Computed values

crystal	symmetry	system	method	remark	result
HfSiO$_{4}$ (hafnium silicate)	I4$_{1}$/amd, #141	Co at the Hf position ($\mathrm{Co_{Hf}}$), charge -2, spin 3/2, about Cs symmetry, nucleus: Hf with 8 O at 2.04 to 2.33 Å, 3.5 Å from the atom with the most spin	r2SCAN on HSE06 geometries	hardly checked against measurements for such a metal; the isotropic part lacks core polarization	A$_{iso}$(¹⁷⁷Hf) -0.99 MHz; dipolar ¹⁷⁷Hf hyperfine coupling constant T (A∥ = a$_{iso}$ + 2T) 0.08 MHz
wurtzite GaN with Nd on 33.3% of the cation sites	-	stress-free, one quasi-random Ga32Nd16N48 cell	HSE	not checked against measurements	longitudinal wave velocity along the c axis at constant electric displacement 6.02 km/s
a-InGaZnO (In:Ga:Zn = 1:3:2)	-	In atom (with a share of the trapped electrons; neighbours O at 2.15, 2.20, 2.31 and 2.61 Å; nearest metal In at 2.87 Å; 5.34 Å from the defect) at interstitial H (charge -1; as a hydroxyl; nearest metals Ga at 2.4 Å, Zn at 2.5 Å, In at 2.6 Å, Zn at 2.8 Å and Zn at 2.8 Å)	r²SCAN	such values missed their lab check, which had only other elements; a learned potential made the glass; metals trap two of the electrons, and in HSE06 such forms are almost never as stable as charge +1	¹¹⁵In quadrupolar coupling constant C_Q -406 MHz; electric field gradient asymmetry parameter 0.46
Al$_{7}$BN$_{8}$	Cm, #8	Re at the Al position ($\mathrm{Re_{Al}}$), ordered alloy, Wyckoff 4b, NN: 4 N, d$_{avg}$ = 1.90 Å, growth limit of lowest defect formation energy, Δμ(Re) = 0 eV, Δμ(Al) = -2.23 eV vs. elements	r2SCAN with HSE06 band edges	the host itself is unstable; the chemical potentials are unsure; not checked against measurements	energy of formation for net charge +2 with the electron chemical potential at the VBM -1.24 eV; energy of formation for net charge +1 with the electron chemical potential at the VBM 1.26 eV; energy of formation for net charge 0 with the electron chemical potential at the VBM 4.43 eV; energy of formation for net charge -1 with the electron chemical potential at the VBM 7.93 eV; energy of formation for net charge -2 with the electron chemical potential at the VBM 12.32 eV; E$_{form}$ (E$_{F}$ at midgap) 3.81 eV
a-InGaZnO (In:Ga:Zn = 5:1:6)	-	O atom (of a hydroxyl; neighbours Zn at 2.06 Å (which has 4 O), Zn at 2.31 Å (5 O), In at 2.42 Å (6 O); H at 0.971 Å; 0.97 Å from the defect) at an O vacancy holding two H (charge +2; as one H on metal and a hydroxyl; the missing O was bonded to 4 Zn; nearest metals Zn at 1.9 Å, Zn at 1.9 Å, Zn at 2.0 Å, Zn at 2.0 Å and Ga at 3.6 Å)	LAK ΔSCF on r2SCAN geometries	a learned potential made the glass; without the cell's charged background, about 0.2 eV higher per unit of positive charge	O 1s chemical shift in binding energy, referenced to the average of all O sites in the defect-free film 1.64 eV
gas-phase protolysis WHCp2(OH) + H2O → WCp2(OH)2 + H2	-	-	ωB97X-D3(BJ)	-	ΔS$_{rxn}$ at 298 K and 1 bar -39.0 J/(mol K); ΔZPE_rxn -11.8 kJ mol⁻¹
molybdenum (110) (clean starting surface, added bromine coverage 10.7 nm⁻²)	-	recoil ejection of Br from the surface, bromine at the very top of the slab, attached through 1 Br–Mo bond, recoiling perpendicularly outward, 0 K, 0.84 nm² cell	r2SCAN molecular dynamics	this method missed its lab check on differences between elements' cohesive energies; the fragment may still share charge with the slab where its flight was stopped; from the kinematics of one elastic head-on hit from behind, so not a sputtering threshold	binary-collision lower limit on the He ion energy needed for the threshold recoil 13.2 eV; binary-collision lower limit on the Ne ion energy needed for the threshold recoil 3.73 eV; binary-collision lower limit on the Ar ion energy needed for the threshold recoil 2.70 eV; binary-collision lower limit on the Kr ion energy needed for the threshold recoil 2.40 eV; binary-collision lower limit on the Xe ion energy needed for the threshold recoil 2.55 eV; critical electron-beam energy for recoil ejection 81.1 keV
reaction in water with HCl and Mo(O)$_{2}$(OH)(NHMo(O)$_{2}$(OH)) as reactants and Mo(O)$_{2}$(OH)(NH$_{2}$) and Mo(O)$_{2}$Cl(OH) as products	-	1 M undissociated species in pure water, implicit solvent only	LC-ωPBE-D3(BJ)/SMD//B3LYP-D4	checked against only a few measurements	free-energy change ΔG from reactants to products at 25 °C -76.0 kJ mol⁻¹
Si2N2O	Cmc21	F on O's site, net spin 0 μB at charge +1 and 1 μB at charge 0	DD-r2SCAN + one-dimensional multiphonon theory with HSE06 coupling	one charge is never the lowest (negative U); one vibration describes it poorly; from an extrapolated curve; other routes probably dominate; near or past the s-wave limit, so it only shows fast capture; such values missed their lab check badly, and real capture can be far faster	electron capture cross section by direct multiphonon emission at room temperature for the defect in charge state +1 4e-13 cm²
the gas-phase protolysis Zr(OH)3Cl + H2O → Zr(OH)4 + HCl	-	-	CCSD(T)//ωB97X-D3(BJ)	the same calculation in ωB97M-V missed its lab check on transition metals' reaction enthalpies	molar reaction enthalpy Δ$_{r}$H at T = 298 K 38.9 kJ mol⁻¹
β-Si$_{3}$N$_{4}$(0001) (NH$_{2}$: 6.0 nm⁻², NH: 6.0 nm⁻²)	-	etch step (*N)2Si(OH)2 + H2O(g) + H2O(g) → (*N)Si(OH)3 + *NH + H2O(g) (H2O breaking the Si-N back bond, with a second H2O as the proton's relay; once the site has reacted with 1 H2O; the site also has a dative bond to *NH2), in-plane cell area of 1.50 nm²	r2SCAN+rVV10	not checked against measurements; a better way to the gas may need less; includes the relief of any strain from the step before; other bonds change too	energy required to desorb the volatile reaction product 0.79 eV
germanium-I	-	pair made of S on a lattice site and Ga on a lattice site ($\mathrm{S_{Ge}}$–$\mathrm{Ga_{Ge}}$), at the measured lattice, charge 0, spin 1/2, about C3v symmetry, nucleus: Ge with 4 Ge at 2.45 to 2.46 Å, 2.45 Å from the atom with the most spin, mean of 6 alike	HSE	the cell is far too small for this state; sensitive to the k-mesh; the isotropic part lacks core polarization	isotropic hyperfine coupling A$_{iso}$ of the ⁷³Ge nucleus -7.12 MHz; anisotropic ⁷³Ge hyperfine coupling constant b (A∥ = a + 2b) -0.45 MHz
abstraction reaction IrH(PF$_{3}$)$_{4}$ + H → Ir(PF$_{3}$)$_{4}$ + H$_{2}$ in the gas phase	-	-	transition-state theory with Eckart tunneling on r2SCAN-D4//ωB97X-D3(BJ)	not checked against measurements; strong spin-orbit coupling is left out	log10(k$_{∞}$/cm³ molecule⁻¹ s⁻¹) at 100 °C -9.2; log10(k$_{∞}$/cm³ molecule⁻¹ s⁻¹) at 200 °C -9.4; log10(k$_{∞}$/cm³ molecule⁻¹ s⁻¹) at 300 °C -9.6; log10(k$_{∞}$/cm³ molecule⁻¹ s⁻¹) at 400 °C -9.7
reaction Ru(CO)4* → Ru(CO)3* + CO* on Ru/Si-terminated CsCl-type RuSi(110) precovered with 4.1 I per nm²	-	A = 0.97 nm²	harmonic transition-state theory on optB88-vdW//rev-vdW-DF2	the same calculation in rev-vdW-DF2 missed its lab check on clean surfaces' barriers; the saddle has no imaginary mode on a rigid slab; the saddle is mainly another motion than the bond's breaking; may be too fast, as any rise to the separated fragments isn't counted	log10(k$_{f}$/s⁻¹) at 200 °C 7.5; log10(k$_{f}$/s⁻¹) at 300 °C 8.4; log10(k$_{f}$/s⁻¹) at 400 °C 9.0; log10 of the reactive sticking coefficient at 300 °C, neglecting site blocking by the layer 0.0
(OH + H)/Si$_{0.5}$Ge$_{0.5}$(100) (Si–OH and Ge–H on each dimer, alternate sides of the row)	-	surface O atom (bonded to H, and to Si of the adsorbate; donating an H bond to O; 0.2 Å above the adsorbate-free surface's top heavy atom) beside reacted SiHMe3 (split into C3H10OSi (with OH from the slab, with no bond to the surface) and H (on Si)), adsorbed at a surface density of 0.82 × 10¹⁴ per cm²	r2SCAN ΔSCF on r2SCAN+rVV10 geometries	its lab check passed, but had no case like this; one random arrangement of the alloy; other products may be lower	BE(O 1s) relative to E$_{vac}$ of the surface prior to adsorption (single-line experimental calibration) 535.95 eV
the reaction AlClI2* → AlClI* + I* on Al-terminated Ni2Al3(10-11)	-	-	harmonic transition-state theory on r2SCAN+rVV10//rev-vdW-DF2	the same calculation in rev-vdW-DF2 missed its lab check on barriers	log10(k$_{f}$/s⁻¹) at 200 °C 9.6; log10(k$_{f}$/s⁻¹) at 300 °C 10.2; log10(k$_{f}$/s⁻¹) at 400 °C 10.6; log10 of the reverse rate constant in s⁻¹ at 300 °C, per site at unit coverages 9.7; log10 of the reaction probability per gas-surface collision at 300 °C 0.0
one Sc atom on free-standing monolayer 1H-WSe2 with two neighbouring empty Se columns	-	at the transition state for passing through	r2SCAN+rVV10	the spin state depends on the k-mesh	site-projected moment of Sc (Hirshfeld scheme) 0.38 μB; total spin moment of the cell 1 μB
InP (space group F-43m) doped with 6.1×10²⁰ cm⁻³ As occupying 3.12% of the P sublattice	-	periodic doping, neutral charge state, lattice vectors held at pristine r2SCAN+rVV10 values, SOC off	HSE06 on r2SCAN geometries	not checked against measurements	scattering potential of the dopant for conduction electrons (product of cell volume and r.m.s. matrix element, wave vector change 0.93 Å⁻¹, 0.90 eV from the band edge) 13 eV Å³
monoclinic zirconia	P2$_{1}$/c, #14	pair made of Mg at the Zr position and F at the O position ($\mathrm{Mg_{Zr}}$–$\mathrm{F_{O}}$), charge 0, spin 1/2, on the O site with 3 Zr at a mean 2.09 Å, about C1 symmetry, nucleus: F with 1 Mg at 2.06 Å and 2 Zr at 2.16 to 2.26 Å, part of the defect, 2.74 Å from the atom with the most spin	DD-PBE0 on HSE06 geometries	this charge is never the stable one	a$_{iso}$(¹⁹F) 4.01 MHz; anisotropic ¹⁹F hyperfine constant b (A∥ = a + 2b) 6.68 MHz; Voronoi spin population of the atom 0.002 electrons
reaction Co(acac)2(g) + 5 SiH2Cl2(g) → CoSi2(s) + 3 SiCl2(g) + 3 C2H2(g) + 4 CO(g) + 7 H2(g) + 4 HCl(g)	-	acac: acetylacetonate	ωB97M-V with measured sublimation enthalpies and rev-vdW-DF2's formation energy of the solid	this method missed its lab check	reaction enthalpy at 298 K 16.71 eV
wurtzite indium nitride	P6$_{3}$mc, #186	Sr at the In position ($\mathrm{Sr_{In}}$), μ$_{i}$ = μ$_{i}$(pure element) for every species	r2SCAN with HSE06 band edges	an unsure finite-size correction; not checked against measurements	E$_{form}$ (E$_{F}$ at midgap) 0.76 eV; defect charge state q (E$_{F}$ at midgap) 0.00 e
single interstitial V atom in a-TaC	-	initially placed in the largest voids and relaxed, averaged over sites	r²SCAN	not checked against measurements; a learned potential made the glass; an estimate, as the glass settled further at some sites; the glass settled further at some sites	solution energy with bulk vanadium as the reference state -1.16 eV
low-density amorphous structure of InGaZnO$_{4}$ at 5.24 grams per cubic centimetre	-	O vacancy holding one H (charge 0; as H on metal; the missing O was bonded to 2 In and 2 Zn; nearest metals In at 2.0 Å, Zn at 2.2 Å, Zn at 2.2 Å, In at 2.2 Å and Ga at 2.7 Å)	HSE06 on r2SCAN geometries	not checked against measurements; a learned potential made the glass; it may ionize in a larger cell; this form is never the stable one in HSE06	rms width of the whole ESR spectrum from In, Ga and H hyperfine coupling 66.8 mT; second-moment width √M$_{2}$ of the full In, Ga and H ESR hyperfine envelope omitting the nucleus with the largest share of M$_{2}$ 20.0 mT; fractional spin participation ratio in a supercell of approximately 170 atoms 0.039
Nb$_{3}$Al (triniobium aluminide)	Pm$\bar{3}$n, #223	freestanding 0.59-nm-diameter nanowire oriented along the [100] direction, 8 atoms/cell, cell formula Al$_{2}$Nb$_{6}$, 300 K, I ∥ wire axis	PBEsol + non-self-consistent spin-orbit coupling on rescaled r2SCAN geometries	not checked against measurements; functionals differ widely on its moments; run without spin, though it may be magnetic	Sharvin conductance 4.48 G₀; ballistic conductance per unit cross-sectional area 1.30 ×10¹⁵ S/m²; (G$_{bal}$/A)/(G$_{bal}$/A)_bulk 1.44; relative conductivity σ/σ$_{bulk}$ (constant-τ approximation, same τ for both) 1.85